{"formula": "InGaZnO₄ (amorphous)", "case": "Ga atom (bonded to 4 O; to 6 O without the defect; 2.34 Å from the defect) at an O vacancy (charge +2; the missing O was bonded to 3 In and 1 Ga; nearest metals In at 2.1 Å, Ga at 2.3 Å, In at 2.5 Å, In at 3.0 Å and Ga at 3.3 Å)", "xc": "DFT-r2SCAN", "remark": "not checked against measurements; a learned potential made the glass; includes a lasting rearrangement of the glass; without the cell's charged background, about 0.2 eV higher per unit of positive charge; with the core hole its sign may differ", "initial-state Ga 1s binding energy relative to the average for gallium in the defect-free film [eV]": -0.17, "Ga 1s BE shift (initial state only, same atom, defective minus pristine) [eV]": 0.10}